germanium-I, Ni_Ge center, net spin moment: 1 μB for charge -1, 2 μB for charge -2 by r²SCAN + one-dimensional multiphonon theory with HSE06 coupling (remark: the spin is unsure; other routes probably dominate; such values missed their lab check badly, and real capture can be far faster) -> electron trapping cross-section at 300 K, direct multiphonon mechanism, trap charge -1 before capture 8.4e-18 cm²
bare Rh(111), W atom (in C5O5W; bonded to 5 C and O, and to 3 Rh of the surface) of the adsorbed product of the step W(CO)5* → W(CO)4* + CO* (earlier: W(CO)6 dissociates at its bond to CO), coverage 1.01 per nm² by PBEsol ΔSCF on r²SCAN+rVV10 geometries (remark: its lab check passed, but had no case like this; its calibration, in a metal, may not carry over; the product may have lower forms; less sure for a transition metal in a compound) -> binding energy Eb of the tungsten 4f7/2 level with respect to the Fermi energy after calibration to one experimental line 31.16 eV
polycrystalline fcc Al interconnect line with no liner, 2:1 depth:width trench, 295 K, diffuse surface scattering, grain length = wire width by r²SCAN + a Boltzmann-Landauer line model (remark: not checked against measurements; some of the line model's inputs missed their lab checks) -> total ρ, 8 nm wide trench 11.8 uOhm cm, total ρ, 10 nm wide trench 9.90 uOhm cm, total ρ, 15 nm wide trench 7.31 uOhm cm, total ρ, 20 nm wide trench 6.01 uOhm cm, total ρ, 50 nm wide trench 3.65 uOhm cm
a-InZnO (In:Zn = 1:1), O atom (bonded to 3 In and 1 Zn; 3.78 Å from the defect) at interstitial H (charge -1; as a hydroxyl; nearest metals Zn at 2.4 Å, Zn at 2.5 Å, In at 2.5 Å, In at 2.6 Å and In at 2.7 Å) by HSE06 on r²SCAN geometries (remark: such values missed their lab check; a learned potential made the glass; it may ionize in a larger cell; metals trap two of the electrons, and in HSE06 such forms are almost never as stable as charge +1; includes a lasting rearrangement of the glass) -> oxygen-17 quadrupolar coupling C_Q 2.04 MHz
interstitial vanadium inside the layer in free-standing monolayer 2H-MoSe2 by r²SCAN+rVV10 (remark: not checked against measurements) -> binding energy of the free neutral atom to the sheet (positive if bound) 2.29 eV
amorphous SiO2 with 4.1 OH per nm², MoO2Cl2 adsorbed on a full inhibitor layer of 2,2,6,6-tetramethyl-3,5-heptanedione (enol) (bound by Hthd + OH* → C11H19O2* + H2O; 1.4 per nm²), less one molecule per cell,, 1.45 nm² cell, gas at 10 Pa by transition-state theory on optB88-vdW//r²SCAN+rVV10 (remark: not checked against measurements; one patch of a glass that a learned potential made; the slab has a lower form; with estimated vibrations) -> log₁₀ of the equilibrium fractional surface coverage of the undissociated molecule at 400 °C, reactions excluded -6.5
a-GaZnO (Ga:Zn = 5:1), O atom (neighbours Ga at 1.76 Å (which has 3 O), Ga at 1.79 Å (4 O); 2.21 Å from the defect) at an O vacancy holding one H (charge +1; as H on metal; the missing O was bonded to 3 Ga; nearest metals Ga at 1.7 Å, Ga at 1.8 Å, Ga at 2.2 Å, Ga at 3.5 Å and Ga at 3.5 Å) by HSE06 ΔSCF on r²SCAN geometries (remark: not checked against measurements; a learned potential made the glass; without the cell's charged background, about 0.2 eV higher per unit of positive charge) -> XPS chemical shift ΔEb of the O 1s level relative to its mean in the defect-free film -0.54 eV
gas-phase reaction WO2Cl2 + H2O → WO2Cl(OH) + HCl by CCSD(T)//PBE0-D3(BJ) (remark: not checked against measurements) -> heat of reaction at 298 K (ΔH, negative if exothermic) 16.5 kJ/mol
isolated Nb atom on a suspended pristine 1H-MoSe2 monolayer by HSE06+rVV10 on r²SCAN+rVV10 geometries (remark: the same calculation in r2SCAN+rVV10 missed its lab check; a lower state that displaces an atom of the sheet isn't counted) -> adsorption energy at the most stable site, relative to the isolated atom (positive = bound) 3.47 eV
gas-phase reaction InMe2(SiH3) → InMe2 + SiH3 by ωB97M(2)//PBE0-D3(BJ) (remark: not checked against measurements) -> bond dissociation enthalpy at 298 K 262.9 kJ/mol
gaseous PS, name: phosphorus monosulfide by ωB97M-V without VV10//ωB97X-D3(BJ) -> μ 0.69 D
a-InGaZnO4, Zn atom (neighbours O at 2.00, 2.02, 2.03 and 2.44 Å; H at 1.59 Å; nearest metal Zn at 2.85 Å; 1.59 Å from the defect) at interstitial H (charge -1; as H on metal; nearest metals Zn at 1.6 Å, In at 2.1 Å, Zn at 2.8 Å, In at 3.0 Å and Ga at 3.3 Å) by r²SCAN (remark: not checked against measurements; a learned potential made the glass; usually not the lowest form at this charge; without the cell's charged background, about 0.2 eV higher per unit of positive charge; with the core hole its sign may differ) -> Zn 1s BE shift (initial state only) vs. mean Zn BE of the defect-free film 0.42 eV, defect-induced initial-state shift in the Zn 1s binding energy of the same atom 0.63 eV
tantalum trialuminide in No. 139, (211) surface, outer planes as cut: Al/Al/Ta/Al at depths of 0.0/0.4/0.8/1.3 Å, axes: 3.8 × 3.8 × 8.6 Å by optB88-vdW//rev-vdW-DF2 (remark: not checked against measurements) -> work function 4.63 eV [lab value: Al3Ta (phase not stated): work function = 3 eV (1500 K, approximate)]
HfCp(NMe2)3 adsorbed on 4H-SiC(0001), with one H on each top Si atom, molecular adsorbate, areal density 1.02 nm⁻² by ωB97M-V//r²SCAN+rVV10 (remark: not checked against measurements) -> binding energy to the surface (negative if bound) -0.78 eV
uncovered (110) face of molybdenum, surface Mo atom (bonded to 10 Mo, and to Cl and Al of the adsorbate; level with the adsorbate-free surface's top heavy atom) beside intact adsorbed AlMe2Cl, areal coverage of 0.89 per square nanometer by RPBE ΔSCF on r²SCAN+rVV10 geometries (remark: its lab check passed, but had no case like this; at best metastable, as a reacted form is lower) -> binding energy Eb of the molybdenum 3d5/2 level with respect to the Fermi energy after calibration to one experimental line 227.69 eV, molybdenum 3d5/2 core-electron binding energy shift (ΔCEBE) from the same level in the substrate -0.20 eV
Si in Fd-3m, ordered alloy with Ge on 1 of 32 Si sites, neutral Si31Ge cell of symmetry I-43m, in tension along [111], other stresses relaxed by r²SCAN -> relative change in volume ΔV/V0 under 15% tensile strain 11.6 %, relative change in volume ΔV/V0 under 17.5% tensile strain 13.8 %, relative change in volume ΔV/V0 under 20% tensile strain 16.0 %, relative change in volume ΔV/V0 under 22.5% tensile strain 18.4 %